Computed values

SevenNet-0 (machine-learned potential) predicts that Ni3PdGe4 [Pm] has a bulk modulus K of 133 GPa.
MACE-MPA-0 (machine-learned potential) gives VSi [Amm2] (-1% uniaxial strain along [001]) (remark: doubtful: it relaxed to a cell whose proportions differ from the given one's by over 8%) a mean atomic volume of 12.9 Å³/atom.
MACE-MPA-0 (machine-learned potential) predicts that AuZn3 [P-6m2] has a lowest Γ-point phonon frequency excluding acoustic modes (imaginary reported as negative) of 55.20 cm-1.
LAK predicts that Ba2SbVO6 [P4/mmm] (spins ferromagnetic) (remark: doubtful: it includes the strain energy of another functional's geometry) has a formation energy per atom of -2.61 eV atom⁻¹.
PBE0@PBE gives a two-dimensional crystal of NaAlI4 an IP of 6.89 eV.
r²SCAN gives Ba2SrWO6 [#148] an electron band mass of 0.85 m0.
PBE predicts that ordered Ge0.5Si0.5O2 [#82] (uniaxial strain ∥ [100]: -3%) (remark: doubtful) has a reciprocal of the direction-averaged inverse hole effective mass of 6.748 m0.
GLLB-SC gives chalcopyrite MgGeP2 (cell parameters taken from MgSiP2) an electron band mass of 0.37 m0.
PET-MAD-S 1.6 (machine-learned potential) predicts that AuScHg2 [#225] (remark: without LO-TO splitting) has a maximum zone-center phonon frequency (no LO-TO splitting) of 160 cm-1.
HSE06@PBE gives Ba2LaNbO6 [#12] a theoretical lowest direct bandgap of 5.072 eV.
PET-OMat-S (machine-learned potential) gives W3TaGeSi7 [#8] a bulk modulus K of 200 GPa.
PBE predicts that BaSrZrSnO6 [#47] (remark: doubtful: it includes the strain energy of another functional's geometry) has a formation energy per atom of -2.65 eV atom⁻¹.
PBE gives Rb2MnTe2 [#72] ((001) in-plane biaxial strain of -1.5%) a largest atomic spin magnetic moment of 4.683 μB, an E_strain of 2.095 meV atom⁻¹ and an avg. in-plane stress (+ = tension) of -0.573 GPa.
MACE-MPA-0 (machine-learned potential) predicts that Y3Sc2AlN6 [#156] has a formation energy per atom of -1.61 eV atom⁻¹.
LDA+SOC gives ordered W0.5Mo0.5S2 [#187] a mean atomic volume of 17.1 Å³/atom.
optB88-vdW gives NbP [#187] ((10-10) in-plane biaxial strain of -1.5%) a mean atomic volume of 16.1 Å³/atom.
MACE-MPA-0+D3(BJ) (machine-learned potential) predicts that ordered Sc0.8Al0.2N [#166] has a mean atomic volume of 10.6 Å³/atom.
PBE gives cubic Laves phase MgZn2 (remark: without LO-TO splitting) a maximum zone-center phonon frequency (no LO-TO splitting) of 265 cm-1.
PBEsol predicts that SnPbSi14 [#111] has a lowest Γ-point phonon frequency excluding acoustic modes (imaginary reported as negative) of 62.26 cm-1.
PBE+U predicts that perovskite RbMnF3 [#221] ((001) in-plane biaxial strain of -4.5%) has a largest atomic spin magnetic moment of 4.592 μB.
PW91 gives Ti2N2O [#36] an electron band mass of 0.94 m0.
revPBE gives Ti3Co3Ge2Si [P-6] a mean density of states in a window of roughly ±0.2 eV centred on E_F of 0.771 states/eV per atom.
MACE-MPA-0 (machine-learned potential) gives Mn6RuPd [P-6m2] (remark: without LO-TO splitting) a maximum zone-center phonon frequency (no LO-TO splitting) of 216 cm-1.
r²SCAN predicts that ordered CdS0.6Se0.4 [#119] has a mean atomic volume of 26.8 Å³/atom.